Computed values

Crystal  Space group  Theory  Remark  Energy difference ΔE with respect to the P4/mmm arrangement having 100% dissimilar-atom pairs [meV/atom]
MgTiRh₄Zn₂  #119  WC  doubtful: it includes the strain energy of another functional's geometry  15.09